formula & space group & system & method & remark & E_f [eV per atom] & measured \\
\hline
monoclinic MoVS3Se & Pm, No. 6 & 2D slab, 1L & rVV10 & - & -0.8 & - \\
CsAg2Cl3 & Cmcm & - & SevenNet-l3i5 (machine-learned potential) & - & -1.0 & - \\
tetragonal V2RhPd2 & I4/mmm, No. 139 & - & vdW-DF3-opt1 & - & -0.3 & - \\
Sr2Ir2Sn & C2/c & - & hybrid DFT (HSE06) & doubtful: it includes the strain energy of another functional's geometry & -0.5 & - \\
NaLiSeO4 & I-4 & - & hybrid DFT (HSE06) & - & -1.5 & - \\
monoclinic NbVO5 & P2_1/m, No. 11 & - & N12 & doubtful: it includes the strain energy of another functional's geometry & -2.4 & - \\
tetragonal Cs2TaBr4I2 & I4/mmm, No. 139 & - & r²SCAN+SOC & - & -1.5 & - \\
MgCdHg3S5 & R3m & - & DFT (r2SCAN) & - & -0.6 & - \\
monoclinic Zr4AsSe2S3 & C2/m, No. 12 & - & hybrid DFT (HSE06) & doubtful: it includes the strain energy of another functional's geometry & -1.6 & - \\
orthorhombic CdZn2STeSe & I2_12_12_1, No. 24 & - & r²SCAN+SOC & doubtful: it includes the strain energy of another functional's geometry & -0.6 & - \\
orthorhombic manganese aluminum & Pmma, No. 51 & - & DFT (PBEsol) & - & -0.2 & MnAl (phase not stated): formation enthalpy = -43.4 kJ/mol \\
In6P5As & C2 & - & hybrid DFT (HSE06) & - & -0.3 & - \\
monoclinic Ba3ZnHgP4 & Cm, No. 8 & - & DFT (r2SCAN) & - & -0.9 & - \\
tetragonal V3Mo5 & P4/mmm, No. 123 & - & LAK & doubtful: it includes the strain energy of another functional's geometry & -0.1 & - \\
tetragonal Mg2Sc2Pd & I4/mmm, No. 139 & - & r²SCAN-L & doubtful: it includes the strain energy of another functional's geometry & -0.4 & - \\
monoclinic HfPtSe3Te & C2/m, No. 12 & 2D slab, 1L & MS-B86bl & doubtful: it includes the strain energy of another functional's geometry & -0.7 & - \\
trigonal barium orthothiophosphate & P-3m1, No. 164 & - & DFT (LDA) & - & -1.4 & - \\
Li3AcAsP & C2/m & - & r²SCAN+D3(BJ)-ATM & - & -1.2 & - \\
cubic MgIrNiGa & F-43m, No. 216 & - & BLYP & doubtful: it includes the strain energy of another functional's geometry & -0.4 & - \\
orthorhombic H3GaNF3 & Aem2, No. 39 & - & DFT (LDA) & doubtful: it includes the strain energy of another functional's geometry & -1.8 & - \\
La3FeGa3Ge2 & P-62m & - & DFT (r2SCAN) & - & -0.6 & - \\
tetragonal MgLa2SiO6 & I4/m, No. 87 & - & hybrid DFT (HSE06) & - & -3.3 & - \\
D03 Mg3Pr & - & - & mBEEF & doubtful: it includes the strain energy of another functional's geometry & -0.2 & formation enthalpy = -46.7 kJ/mol \\
monoclinic ordered Pd3Te0.5Se3.5 & Cm, No. 8 & - & r²SCAN+D3(BJ) & - & -0.3 & - \\
monoclinic vanadium ditelluride & - & 2D slab, 1L & HSE06+D3(BJ) & doubtful: it includes the strain energy of another functional's geometry & -0.3 & - \\
orthorhombic SnPb3Se2Te2 & Fmm2, No. 42 & - & PET-OMat-S (machine-learned potential) & - & -0.4 & - \\
trigonal NiPtBi2 & P-3m1, No. 164 & - & r²SCAN+rVV10 & - & -0.1 & - \\
monoclinic ordered In0.8Al0.2P0.4Sb0.6 & Cm, No. 8 & - & SevenNet-l3i5 (machine-learned potential) & - & -0.2 & - \\
rhombohedral CdGaSbSe & R3m, No. 160 & - & vdW-DF3-opt2 & doubtful: it includes the strain energy of another functional's geometry & -0.3 & - \\
Lu2HfIn5 & Cmmm & - & OFR2 & doubtful: it includes the strain energy of another functional's geometry & -0.3 & - \\
monoclinic Ca3LaPt2Si2 & Pm, No. 6 & - & PET-OMAD-S (machine-learned potential) & - & -0.8 & - \\
tetragonal Cs2GeF2Cl4 & I4/mmm, No. 139 & - & DFT (r2SCAN) & - & -2.1 & - \\